Calculated properties

| compound | functional | result |
|---|---|---|
| Si(100) (Fd-3m) covered by ZnAl$_{2}$Te$_{4}$(100) (I-4) | r2SCAN+rVV10 with HSE06 band edges | E$_{v}$(ZnAl$_{2}$Te$_{4}$) - E$_{v}$(Si) -0.284 eV; E$_{c}$(ZnAl$_{2}$Te$_{4}$) - E$_{c}$(Si) 0.796 eV |
| R-3m KLuS2(10-14) on Fm-3m PbSe(110), fit 2 | r2SCAN+rVV10 with HSE06 band edges | E$_{v}$(KLuS$_{2}$) - E$_{v}$(PbSe) -1.27 eV; E$_{c}$(KLuS$_{2}$) - E$_{c}$(PbSe) 1.70 eV |
| CuInS$_{2}$(101) (I-42d) covered by Ba$_{2}$ZnSb$_{2}$(010) (Ibam) | r2SCAN+rVV10 with HSE06 band edges | E$_{v}$(Ba$_{2}$ZnSb$_{2}$) - E$_{v}$(CuInS$_{2}$) 0.643 eV; E$_{c}$(Ba$_{2}$ZnSb$_{2}$) - E$_{c}$(CuInS$_{2}$) 0.0703 eV |
| AlGaN$_{2}$(100) (Pmc2$_{1}$) [wurtzite (11-20)] covered by BaSiN$_{2}$(010) (Cmce) | r2SCAN+rVV10 with HSE06 band edges | E$_{v}$(BaSiN$_{2}$) - E$_{v}$(AlGaN$_{2}$) 2.07 eV; E$_{c}$(BaSiN$_{2}$) - E$_{c}$(AlGaN$_{2}$) 1.82 eV |
| P63mc CdSe(11-20) on P3221 SiO2(10-11), fit 2 | r2SCAN+rVV10 with HSE06 band edges | E$_{v}$(CdSe) - E$_{v}$(SiO$_{2}$) 3.12 eV; E$_{c}$(CdSe) - E$_{c}$(SiO$_{2}$) -3.29 eV |
| SiGe(110) (F-43m) covered by Bi$_{2}$Al$_{4}$O$_{9}$(010) (Pbam) | r2SCAN+rVV10 with HSE06 band edges | E$_{v}$(Bi$_{2}$Al$_{4}$O$_{9}$) - E$_{v}$(SiGe) -3.16 eV; E$_{c}$(Bi$_{2}$Al$_{4}$O$_{9}$) - E$_{c}$(SiGe) -0.304 eV |
| CaMg$_{2}$Sb$_{2}$(10-11) (P-3m1) covered by PbO(100) (Pbcm) | r2SCAN+rVV10 with HSE06 band edges | E$_{v}$(PbO) - E$_{v}$(CaMg$_{2}$Sb$_{2}$) -2.04 eV; E$_{c}$(PbO) - E$_{c}$(CaMg$_{2}$Sb$_{2}$) -0.320 eV |
| Fd-3m CoCr2O4(100) on Fd-3m Si(100) | r2SCAN+rVV10 with HSE06 band edges | E$_{v}$(CoCr$_{2}$O$_{4}$) - E$_{v}$(Si) -1.49 eV; E$_{c}$(CoCr$_{2}$O$_{4}$) - E$_{c}$(Si) 1.24 eV |